First-principles data

[WC] monoclinic LaY5Sb6 (space group C2/m): density of electronic states g(E) within roughly 0.4 eV on either side of the Fermi level = 0.171 states/eV per atom